Relaxed structures from a DFT study of these cases:
- Pt in place of one Ti atom 0.4 Å below the Si/Ti-terminated TiSi(210) surface; axes b < c < a
- Pt in place of one Ti atom 0.8 Å below the Si/Ti-terminated TiSi(210) surface; axes b < c < a
- Pt in place of one Ti atom 3.1 Å below the Si/Ti-terminated TiSi(210) surface; axes b < c < a
- Pt in place of one Ti atom 5.1 Å below the Si/Ti-terminated TiSi(210) surface; axes b < c < a

They can include metastable forms, forms that only their symmetry keeps from distorting, and reference structures, such as a clean host or a free molecule. Many lattices were held, and may come from another functional. Learned potentials proposed many of the starting structures, and made any amorphous part.

A slab (1 Pt, 40 Si and 39 Ti atoms), relaxed in rev-vdW-DF2 with the first 24 atoms held:
80
Lattice="10.9641 0 0 -4.5495 8.8918 0 0 0 24" pbc="T T F"
Si 2.249 3.132 5.5
Si 7.063 4.437 5.5
Si -0.026 7.578 5.5
Si 4.788 8.883 5.5
Ti 0.701 1.08 5.642
Ti 4.493 4.382 5.642
Ti -1.574 5.526 5.642
Ti 2.218 8.828 5.642
Ti 3.853 1.25 6.136
Ti 8.75 2.393 6.136
Ti 1.578 5.696 6.136
Ti 6.475 6.839 6.136
Si 6.18 2.338 6.278
Si 0.03 3.644 6.278
Si 3.905 6.785 6.278
Si -2.245 8.089 6.278
Si -0.157 1.901 7.926
Si 4.657 3.206 7.926
Si -2.432 6.347 7.926
Si 2.382 7.652 7.926
Ti 2.087 3.151 8.068
Ti 6.984 4.295 8.068
Ti -0.188 7.597 8.068
Ti 4.709 8.741 8.068
Ti 1.445 0.03 8.572
Ti 6.356 1.153 8.578
Ti -0.828 4.478 8.584
Ti 4.079 5.599 8.579
Si 3.778 1.11 8.695
Si 8.594 2.41 8.704
Si 1.498 5.559 8.704
Si 6.318 6.853 8.702
Si 2.261 1.976 10.337
Si 8.411 0.679 10.369
Si 6.135 5.125 10.372
Si -0.01 6.426 10.375
Ti -0.311 1.921 10.494
Ti 4.582 3.07 10.495
Ti -2.586 6.363 10.499
Ti 2.312 7.515 10.494
Ti 7.758 3.249 10.988
Ti 1.69 4.378 10.983
Ti 5.475 7.688 10.98
Ti -0.592 8.84 10.973
Si 6.202 1.203 11.149
Si -3.164 8.771 11.137
Si -0.879 4.327 11.154
Si 3.923 5.644 11.153
Si -0.134 0.767 12.754
Si 3.759 3.887 12.771
Si -2.409 5.218 12.772
Si 1.495 8.335 12.765
Ti 2.18 1.851 12.887
Ti 8.252 0.724 12.965
Ti 5.977 5.167 12.974
Ti -0.081 6.288 12.983
Ti 5.344 2.025 13.445
Ti -2.991 7.621 13.444
Ti -0.716 3.151 13.45
Ti 3.062 6.448 13.464
Si 5.368 7.607 13.547
Si -0.694 8.79 13.517
Si 7.644 3.158 13.564
Si 1.545 4.346 13.554
Ti -0.182 0.636 15.26
Ti 3.631 3.936 15.278
Ti -2.436 5.12 15.287
Ti 1.383 8.377 15.278
Si 1.356 2.732 15.437
Si -0.903 7.164 15.448
Pt 2.925 0.827 15.499
Si 6.206 3.925 15.473
Si 3.947 8.382 15.46
Ti 7.874 1.906 15.715
Ti 0.717 5.276 15.721
Ti 5.662 6.386 15.702
Si 5.183 1.828 16.111
Si -0.881 3.173 16.121
Si 3.02 6.304 16.13
Si -3.14 7.653 16.127

A slab (1 Pt, 40 Si and 39 Ti atoms), relaxed in rev-vdW-DF2 with the first 24 atoms held:
80
Lattice="10.9641 0 0 -4.5495 8.8918 0 0 0 24" pbc="T T F"
Si 2.249 3.132 5.5
Si 7.063 4.437 5.5
Si -0.026 7.578 5.5
Si 4.788 8.883 5.5
Ti 0.701 1.08 5.642
Ti 4.493 4.382 5.642
Ti -1.574 5.526 5.642
Ti 2.218 8.828 5.642
Ti 3.853 1.25 6.136
Ti 8.75 2.393 6.136
Ti 1.578 5.696 6.136
Ti 6.475 6.839 6.136
Si 6.18 2.338 6.278
Si 0.03 3.644 6.278
Si 3.905 6.785 6.278
Si -2.245 8.089 6.278
Si -0.157 1.901 7.926
Si 4.657 3.206 7.926
Si -2.432 6.347 7.926
Si 2.382 7.652 7.926
Ti 2.087 3.151 8.068
Ti 6.984 4.295 8.068
Ti -0.188 7.597 8.068
Ti 4.709 8.741 8.068
Ti 1.441 0.028 8.577
Ti 6.35 1.153 8.572
Ti -0.832 4.476 8.578
Ti 4.079 5.597 8.569
Si 3.769 1.111 8.693
Si 8.593 2.408 8.699
Si 1.495 5.558 8.694
Si 6.316 6.852 8.7
Si 8.414 0.678 10.368
Si 2.267 1.975 10.365
Si 6.141 5.123 10.37
Si -0.008 6.422 10.369
Ti -0.308 1.927 10.496
Ti 4.59 3.067 10.485
Ti -2.581 6.369 10.493
Ti 2.318 7.506 10.497
Ti 7.755 3.244 10.976
Ti 1.687 4.385 10.967
Ti 5.476 7.687 10.98
Ti -0.596 8.833 10.97
Si 6.199 1.199 11.134
Si -0.886 4.327 11.146
Si 3.929 5.637 11.144
Si -3.164 8.768 11.141
Si 3.75 3.884 12.742
Si 1.465 8.333 12.74
Si -0.14 0.773 12.758
Si -2.418 5.223 12.769
Ti 2.201 1.816 12.949
Ti 8.231 0.72 12.965
Ti 5.966 5.173 12.96
Ti -0.085 6.277 12.963
Ti 5.346 1.983 13.434
Ti -0.729 3.167 13.448
Ti 3.059 6.471 13.428
Ti -3.02 7.609 13.448
Si 7.626 3.162 13.547
Si 1.514 4.372 13.507
Si 5.358 7.601 13.545
Si -0.739 8.79 13.543
Pt 3.662 3.935 15.167
Ti 1.33 8.346 15.243
Ti -0.191 0.637 15.267
Ti -2.453 5.078 15.286
Si 1.325 2.769 15.385
Si 6.2 3.909 15.42
Si 3.921 8.382 15.437
Si -0.96 7.176 15.464
Ti 2.954 0.835 15.679
Ti 7.851 1.923 15.706
Ti 0.696 5.302 15.685
Ti 5.619 6.383 15.701
Si 5.276 1.818 16.112
Si -0.911 3.188 16.112
Si 3.035 6.265 16.121
Si -3.19 7.657 16.139

A slab (1 Pt, 40 Si and 39 Ti atoms), relaxed in rev-vdW-DF2 with the first 24 atoms held:
80
Lattice="10.9641 0 0 -4.5495 8.8918 0 0 0 24" pbc="T T F"
Si 2.249 3.132 5.5
Si 7.063 4.437 5.5
Si -0.026 7.578 5.5
Si 4.788 8.883 5.5
Ti 0.701 1.08 5.642
Ti 4.493 4.382 5.642
Ti -1.574 5.526 5.642
Ti 2.218 8.828 5.642
Ti 3.853 1.25 6.136
Ti 8.75 2.393 6.136
Ti 1.578 5.696 6.136
Ti 6.475 6.839 6.136
Si 6.18 2.338 6.278
Si 0.03 3.644 6.278
Si 3.905 6.785 6.278
Si -2.245 8.089 6.278
Si -0.157 1.901 7.926
Si 4.657 3.206 7.926
Si -2.432 6.347 7.926
Si 2.382 7.652 7.926
Ti 2.087 3.151 8.068
Ti 6.984 4.295 8.068
Ti -0.188 7.597 8.068
Ti 4.709 8.741 8.068
Ti 1.444 0.032 8.58
Ti 6.355 1.145 8.565
Ti -0.836 4.47 8.584
Ti 4.077 5.597 8.579
Si 3.77 1.112 8.692
Si 8.597 2.394 8.701
Si 1.493 5.559 8.696
Si 6.317 6.858 8.703
Si 8.436 0.716 10.446
Si 2.281 1.975 10.373
Si 6.134 5.125 10.372
Si -0.013 6.421 10.371
Ti -0.275 1.94 10.463
Ti 4.578 3.074 10.483
Ti -2.587 6.369 10.503
Ti 2.308 7.508 10.471
Ti 7.754 3.255 10.981
Ti 1.691 4.389 10.976
Ti 5.487 7.69 10.986
Ti -0.562 8.836 10.97
Si 6.188 1.23 11.119
Si -3.15 8.786 11.148
Si -0.882 4.318 11.154
Si 3.917 5.656 11.154
Si -0.22 0.778 12.724
Si 3.756 3.871 12.756
Si -2.413 5.231 12.777
Si 1.529 8.355 12.762
Ti 2.188 1.804 12.967
Ti 5.976 5.158 12.976
Ti -0.061 6.262 12.967
Pt 8.231 0.625 13.418
Ti 5.363 2.005 13.458
Ti -0.724 3.172 13.467
Ti 3.068 6.433 13.469
Ti -3.031 7.632 13.453
Si -0.706 8.789 13.541
Si 7.649 3.163 13.58
Si 1.554 4.337 13.554
Si 5.366 7.59 13.572
Ti -0.182 0.637 15.288
Ti 3.627 3.916 15.269
Ti -2.452 5.079 15.282
Ti 1.358 8.366 15.291
Si -0.931 7.179 15.438
Si 1.338 2.73 15.457
Si 6.205 3.926 15.483
Ti 2.975 0.83 15.684
Ti 0.687 5.273 15.697
Ti 5.621 6.372 15.684
Si 3.959 8.374 15.735
Ti 7.874 1.94 15.785
Si 5.266 1.839 16.135
Si -0.906 3.191 16.136
Si 2.99 6.269 16.131
Si -3.169 7.643 16.117

A slab (1 Pt, 40 Si and 39 Ti atoms), relaxed in rev-vdW-DF2 with the first 24 atoms held:
80
Lattice="10.9641 0 0 -4.5495 8.8918 0 0 0 24" pbc="T T F"
Si 2.249 3.132 5.5
Si 7.063 4.437 5.5
Si -0.026 7.578 5.5
Si 4.788 8.883 5.5
Ti 0.701 1.08 5.642
Ti 4.493 4.382 5.642
Ti -1.574 5.526 5.642
Ti 2.218 8.828 5.642
Ti 3.853 1.25 6.136
Ti 8.75 2.393 6.136
Ti 1.578 5.696 6.136
Ti 6.475 6.839 6.136
Si 6.18 2.338 6.278
Si 0.03 3.644 6.278
Si 3.905 6.785 6.278
Si -2.245 8.089 6.278
Si -0.157 1.901 7.926
Si 4.657 3.206 7.926
Si -2.432 6.347 7.926
Si 2.382 7.652 7.926
Ti 2.087 3.151 8.068
Ti 6.984 4.295 8.068
Ti -0.188 7.597 8.068
Ti 4.709 8.741 8.068
Ti 1.47 0.047 8.552
Ti 6.36 1.148 8.579
Ti -0.844 4.468 8.581
Ti 4.056 5.586 8.566
Si 3.783 1.118 8.702
Si 8.59 2.399 8.703
Si 1.479 5.554 8.692
Si 6.338 6.869 8.724
Si 8.396 0.671 10.369
Si 2.266 1.967 10.366
Si 6.143 5.087 10.361
Si -0.031 6.415 10.365
Ti -0.315 1.925 10.492
Ti 4.584 3.083 10.495
Ti -2.598 6.36 10.492
Ti 2.277 7.499 10.491
Ti 7.749 3.223 10.977
Ti 1.669 4.372 10.974
Pt 5.401 7.695 10.975
Ti -0.59 8.827 10.972
Si 6.189 1.191 11.147
Si -0.898 4.318 11.149
Si -3.196 8.773 11.126
Si 3.915 5.639 11.163
Si -0.152 0.814 12.781
Si 3.724 3.866 12.765
Si -2.433 5.212 12.762
Si 1.47 8.303 12.763
Ti 8.214 0.712 12.977
Ti 2.177 1.785 12.97
Ti 5.938 5.141 12.968
Ti -0.097 6.25 12.965
Ti 5.324 1.989 13.436
Ti -0.76 3.163 13.446
Si 7.615 3.149 13.549
Si 1.525 4.32 13.547
Ti 3.028 6.419 13.472
Ti -3.016 7.582 13.451
Si 5.309 7.61 13.533
Si -0.738 8.773 13.541
Ti -0.215 0.612 15.257
Ti 3.594 3.898 15.274
Ti -2.486 5.071 15.271
Ti 1.318 8.346 15.273
Si 1.307 2.713 15.458
Si 6.181 3.901 15.455
Si -0.961 7.155 15.454
Si 3.902 8.348 15.46
Ti 2.941 0.807 15.682
Ti 7.873 1.887 15.681
Ti 0.669 5.25 15.701
Ti 5.596 6.333 15.654
Si 5.241 1.817 16.108
Si -0.935 3.171 16.113
Si 2.968 6.261 16.125
Si -3.211 7.616 16.102
